Task: estimate the r²SCAN result for WN₂ [P6₄22, no. 181].
Answer: average electron effective mass 0.31 m0

Q: What does r²SCAN+rVV10 give for C13H9ClN2O2 [P21]?
A: The average electron effective mass is 7.60 m0.

Q: What does r²SCAN+U give for FeSb2O4 [P42/m]?
A: The average electron effective mass is 1.90 m0.

Task: estimate the r²SCAN+rVV10 result for Tl₂CaGeBr₆ [R3, no. 146].
Answer: average electron effective mass 1.00 m0